Computed values

| compound | system | functional | remark | ⁶⁷Zn quadrupole coupling constant (C_Q) [MHz] |
|---|---|---|---|---|
| melt-quenched amorphous InGaZnO4 (quench rate 270 K/ps) | Zn atom (bonded to 4 O; 2.72 Å from the defect) at interstitial H (charge -1; as a hydroxyl; nearest metals Zn at 2.6 Å, Zn at 2.7 Å, Zn at 2.8 Å, In at 2.9 Å and In at 3.3 Å) | HSE06 on r2SCAN geometries | such values missed their lab check; a learned potential made the glass; metals trap two of the electrons, and in HSE06 such forms are almost never as stable as charge +1; includes a lasting rearrangement of the glass | -20.8 |